DFT results

amorphous Fe₇₄Si₁₆Ta₁₀ alloy was studied in r²SCAN (remark: a learned potential made the glass), where its volumetric mass density equals 8.50 g cm⁻³.

amorphous Mg55Si45 oxynitride with 22% N was studied in a learned potential, where its density (d) equals 2.798 g cm⁻³, its atomic number density ρ0 equals 83.863 atoms/nm³ and its average cation coordination number equals 4.450.

a-Ge₂₉Si₂₁Te₂₇Se₂₃ was studied in r²SCAN+rVV10 (remark: a learned potential made the glass), where its mass per unit volume equals 4.503 g cm⁻³, its Young modulus equals 27.729 GPa, its ⟨CN⟩ equals 2.990, its avg. bond length equals 2.499 Å and its E_form equals -0.059 eV/atom.

amorphous Hf43Zr39Ta18 oxide was studied in r²SCAN+rVV10 (remark: a learned potential made the glass), where its mass per unit volume equals 7.661 g cm⁻³, its Young modulus equals 136.381 GPa, its average cation coordination number equals 6.378, its avg. bond length equals 2.096 Å and its E_form equals -3.564 eV/atom.

amorphous Si76Zr24 oxynitride with 68% N was studied in r²SCAN+rVV10 (remark: a learned potential made the glass), where its mass per unit volume equals 3.617 g cm⁻³, its Young modulus equals 168.925 GPa, its average cation coordination number equals 4.447, its avg. bond length equals 1.860 Å and its E_form equals -1.756 eV/atom.

Within r²SCAN+rVV10, amorphous Si88Al12 oxynitride with 85% N (remark: a learned potential made the glass) is found to have a mass per unit volume of 3.025 g cm⁻³, a Young modulus of 240.524 GPa, an average cation coordination number of 4.040, an avg. bond length of 1.743 Å and an E_form of -1.366 eV/atom.

Within r²SCAN, amorphous Fe₄₈B₃₀Co₂₂ alloy (remark: a learned potential made the glass) is found to have a mass per unit volume of 7.403 g cm⁻³, a ⟨CN⟩ of 11.93, an avg. bond length of 2.401 Å and an E_form of -0.027 eV/atom.

Within r²SCAN+rVV10, amorphous Ta63Zr26La11 oxide (remark: a learned potential made the glass) is found to have a mass per unit volume of 7.178 g cm⁻³, a Young modulus of 110.161 GPa, an average cation coordination number of 6.223, an avg. bond length of 2.096 Å and an E_form of -3.274 eV/atom.